Calculated properties

According to MACE-MPA-0 (machine-learned potential), Ge2Se3Sn2Te [Cm] (remark: doubtful: the cell and its end members may not have kept one structure) has a mixing enthalpy with respect to Cm SnGeTe2 and Cm SnGeSe2 of -0.132 meV per atom.
According to PBEsol, GeSeSnTe [Cm] has a mixing enthalpy with respect to Cm SnGeTe2 and Cm SnGeSe2 of 14.09 meV per atom.